## silicon-rich amorphous SiN:H network in which H makes up 13% of the atoms (Si52N56H16 cell), reaction Si-Si + NH3 → Si-NH2 + H-Si of one molecule with one Si-Si bond, at one 2.43 Å bond picked for a low transition state, with the attacked Si bonded to 3 N and 1 Si, and the leaving Si to 1 H, 2 N and 1 Si at angles of 106°, 110° and 117° to the bond, with the molecule beside it, before it reacts
r2SCAN+rVV10 results
remark: the glass is a bond-switching model
Si(attacked)–Si(leaving) distance: 2.44 Å
Si–N distance (attacked atom to the molecule's N): 4.32 Å
d(N_molecule–H_transferred): 1.02 Å
distance between the leaving Si and the transferred H: 3.26 Å